layer of C atoms on the Al-terminated (110) facet of D0₂₃-type ZrAl3, lateral cell area: 1.47 nm² by RPBE//rev-vdW-DF2 (remark: not checked against measurements) -> adlayer formation energy per adsorbate at 0.7/nm², with gaseous CH4 and H2 as reference states 2.42 eV
an adlayer of Al(CH3) on Al-terminated NiAl(100), 1.0 nm² cell by optB88-vdW//rev-vdW-DF2 (remark: not checked against measurements) -> average formation energy per adsorbed species at 9.0 per square nanometre, referred to solid aluminum and the gases CH4 and H2 -0.09 eV, average formation energy per adsorbed species at 10.0 per square nanometre, referred to solid aluminum and the gases CH4 and H2 0.14 eV
an adlayer of Me-amd on Al/Cu-terminated η2-CuAl(001) (axes b < c < a), 1.23 nm² cell, Me-amd: N,N'-dimethylacetamidinate by optB88-vdW//rev-vdW-DF2 (remark: not checked against measurements; the surface itself rearranges; at best metastable in rev-vdW-DF2; may be far too high, as forms that rebuild the surface were set aside) -> average formation energy ΔE_form per adsorbed species at 4.9 adsorbates/nm², with gaseous CH4, NH3 and H2 as references 3.53 eV
adlayer of atomic Al on Al/Cu-terminated θ-CuAl2(101), lateral cell area: 1.41 nm² by rev-vdW-DF2 (remark: not checked against measurements; at best metastable in rev-vdW-DF2) -> mean formation energy per adsorbate at 17.1 per nm², against Al(s) 0.02 eV